DFT results

1. AlMe2Cl adsorbed on bare tetragonal SrTiO3(001), SrO-ended, adsorbed as the whole molecule, 0.83 per square nanometre: r2SCAN+rVV10 (remark: the real surface's reconstruction is left out) shortest bond from adsorbate Cl to surface Sr 3.25 Å, shortest bond from adsorbate C to surface Sr 2.96 Å, shortest bond from adsorbate Al to surface O 1.74 Å, largest change in Al-Cl bond length on adsorption 0.131 Å, largest change in Al-C bond length on adsorption 0.058 Å